First-principles data

HSE06 run on monoclinic hafnia, complex formed by a native O interstitial and a Zr dopant on a Hf site, charge +1, spin 1/2, about C1 symmetry, nucleus: O with 2 Hf at 2.06 to 2.13 Å, 1 Zr at 2.10 Å and 1 O at 2.20 Å, 2.2 Å from the atom with the most spin (remark: this charge is never the stable one) finished: net p spin on the atom (in its PAW sphere) = 0.170 electrons
r2SCAN-D4/SMD//B3LYP-D4 run on NH3-promoted aqueous hydrolysis of the Si–H bond in a SiH2(SiH3)-H cluster representing silicon, associative pathway, 3 additional explicit waters, etchant concentration 1 mol/L (remark: this method missed its lab check) finished: Gibbs energy of the reactant complex relative to the separated reactants (25 °C) = 29.6 kJ/mol, Gibbs energy of the first transition state relative to the separated reactants (Si-O forms and H transfer, 25 °C) = 69.2 kJ/mol, Gibbs energy of the intermediate relative to the separated reactants (adduct, 25 °C) = 65.5 kJ/mol, Gibbs energy of the second transition state relative to the separated reactants (Si-N forms, Si-H breaks and H transfer, 25 °C) = 73.5 kJ/mol, Gibbs energy of the product complex relative to the separated reactants (25 °C) = -39.7 kJ/mol
r2SCAN+rVV10 run on Be/Hf co-doped zinc-blende AlN (8.33% Be and 8.33% Hf, as fractions of cation sites), stress-free, Al40Be4Hf4N48 SQS supercell, one configuration finished: effective coordination number of Al = 4.0, mean bond length of Al = 1.893 Å, effective coordination number of Hf = 4.0, mean bond length of Hf = 2.024 Å, effective coordination number of Be = 3.9, mean bond length of Be = 1.836 Å
r2SCAN-D4/SMD//B3LYP-D4 run on hydrolysis of the Si–C bond of Si(OH)3-CH3 (a low-k organosilicate cluster model) in aqueous solution, 2 further explicit waters, in pure water, an alternative to the lowest path found, dissociative path (remark: this method missed its lab check; rough, as a constrained structure stands in for a saddle) finished: Gibbs energy barrier at 25 °C (largest rise from the reactants or any minimum reached first) = 191.6 kJ/mol
r2SCAN+rVV10 run on La/H co-substituted polar orthorhombic HfO2, La at 6.25% of the cation sublattice and H at 3.12% of the anion sublattice, stress-free, Hf30La2O62H2 SQS supercell, one configuration finished: mean Bader charge of La = 2.12 e, mean Bader charge of Hf = 2.72 e, mean Bader charge of O = -1.37 e, mean Bader charge of H = -0.63 e
r²SCAN run on amorphous Al2O3 between W(110) electrodes with 6.2 more O per nm², O atom (bonded to 3 Al at 1.73 to 1.82 Å; 2.8 Å from the defect's centre; 3.3 Å into the amorphous Al2O3 from the electrode's outer plane) at N on O's site (1.2 Å outside the electrode's outer plane) in a stack (remark: one small model of the interface; the stack has a lower, rebuilt form) finished: Bader charge of O (ground state) = -1.74 e, gain of electrons on the atom with a core hole (in the bands within about 1 eV of the Fermi level) = 0.00
r2SCAN+rVV10 on rescaled r2SCAN geometries run on V2N (divanadium nitride) (P-31m), one F atom captured by the V monovacancy, F with 3 V and 1 N neighbors, incl. V vacancy formation, μ_F from HF with H2 as product, μ_V from pure V (remark: not checked against measurements) finished: solution energy (without zero-point energy) = 2.95 eV, solution energy (with zero-point energy from r2SCAN) = 2.89 eV
r2SCAN+rVV10 run on H-terminated GaN(0001), neutral As atom on N's site, θ(H) = 3/4, in-plane cell area 1.05 nm² (remark: this method missed its lab check; includes a rearrangement of the surface) finished: segregation energy from the sixth atomic layer to the fourth atomic layer (negative if favourable) = -0.35 eV